DFT results

When the reaction Al(CH3)2(Cp)* → Al(CH3)2* + (Cp)* on Al-terminated Al3Ta(110) is calculated with rev-vdW-DF2 (remark: the barrier may be far too high, as the path may not begin at the reactant's lowest pose), the dTS(Al-C), breaking bond is 2.43 Å, the imaginary frequency of the transition state (magnitude, rigid slab) is 54 cm^-1, the net Bader charge of the adsorbate at the transition state is -0.88 e and the ΔE_ZPE‡ for the forward reaction is -0.04 eV. When the reaction AlH(CH3)2* → AlH(CH3)* + CH3* on Al-terminated θ-CuAl2(001) precovered with 15.7 Al per nm² (surface cell area 1.46 nm²) is calculated with rev-vdW-DF2, the dTS(Al-C), breaking bond is 2.55 Å, the imaginary frequency of the transition state (magnitude, rigid slab) is 131 cm^-1, the net Bader charge of the adsorbate at the transition state is -1.14 e and the ΔE_ZPE‡ for the forward reaction is -0.02 eV. We ran rev-vdW-DF2 on the elementary step AlH(CH3)2Cl* + RhCl2* → AlH(CH3)Cl* + Rh(CH3)Cl2* on Al/Rh-terminated RhAl(110) (remark: the barrier may be far too high, as the path may not begin at the reactant's lowest pose) and found that its dTS(Al-C), breaking bond is 2.26 Å, its transition-state C–Rh distance for the bond being formed is 2.31 Å, its imaginary frequency of the transition state (magnitude, rigid slab) is 434 cm^-1, its net Bader charge of the adsorbate at the transition state is -1.40 e and its ΔE_ZPE‡ for the forward reaction is 0.00 eV. We ran rev-vdW-DF2 on scission of surface-bound Al(C2H5)F into surface-bound AlF and C2H5 on the Al/Ni termination of NiAl(110) (remark: the saddle has no imaginary mode on a rigid slab) and found that its dTS(Al-C), breaking bond is 3.05 Å, its net Bader charge of the adsorbate at the transition state is 0.06 e and its ΔE_ZPE‡ for the forward reaction is -0.04 eV. We ran rev-vdW-DF2 on Al(CH3)2Cl* → Al(CH3)Cl* + CH3* on Mo(321) (remark: a lower path, on which other bonds change too, may exist; it probably has a faster way to split; further bonds break past the saddle) and found that its dTS(Al-C), breaking bond is 2.43 Å, its imaginary frequency of the transition state (magnitude, rigid slab) is 143 cm^-1, its net Bader charge of the adsorbate at the transition state is -0.45 e and its ΔE_ZPE‡ for the forward reaction is -0.02 eV. We ran rev-vdW-DF2 on the reaction Al(CH3)2Cl* → Al(CH3)Cl* + CH3* on Al/Co-terminated CoAl(110) (remark: it probably has a faster way to split) and found that its dTS(Al-C), breaking bond is 2.27 Å, its imaginary frequency of the transition state (magnitude, rigid slab) is 89 cm^-1, its net Bader charge of the adsorbate at the transition state is -0.10 e and its ΔE_ZPE‡ for the forward reaction is -0.03 eV. When the elementary step Al(CH3CH(CH2)CH3)(Cp)* → Al(CH3CH(CH2)CH3)* + (Cp)* on the mixed Al/Ir termination of IrAl(110) is calculated with rev-vdW-DF2 (remark: the saddle is mainly another motion than the bond's breaking), the dTS(Al-C), breaking bond is 3.35 Å, the imaginary frequency of the transition state (magnitude, rigid slab) is 121 cm^-1, the net Bader charge of the adsorbate at the transition state is 0.71 e and the ΔE_ZPE‡ for the forward reaction is -0.03 eV. When the reaction Al(Cp)* → Al* + (Cp)* on Al-terminated γ-TiAl(110) is calculated with rev-vdW-DF2, the dTS(Al-C), breaking bond is 3.08 Å, the imaginary frequency of the transition state (magnitude, rigid slab) is 43 cm^-1, the net Bader charge of the adsorbate at the transition state is -0.83 e and the ΔE_ZPE‡ for the forward reaction is -0.05 eV. When the reaction AlH(CH3)2Cl* → AlH(CH3)Cl* + CH3* on Al/Sc-terminated Al3Sc(111) is calculated with rev-vdW-DF2, the dTS(Al-C), breaking bond is 2.13 Å, the imaginary frequency of the transition state (magnitude, rigid slab) is 92 cm^-1, the net Bader charge of the adsorbate at the transition state is -0.96 e and the ΔE_ZPE‡ for the forward reaction is -0.01 eV. We ran rev-vdW-DF2 on the reaction Al(CH3CH(CH2)CH3)2(N(CH3)2)* → Al(CH3CH(CH2)CH3)(N(CH3)2)* + CH3CH(CH2)CH3* on Al-terminated Al3Ti(110) and found that its dTS(Al-C), breaking bond is 2.10 Å, its imaginary frequency of the transition state (magnitude, rigid slab) is 41 cm^-1, its net Bader charge of the adsorbate at the transition state is -0.66 e and its ΔE_ZPE‡ for the forward reaction is 0.00 eV.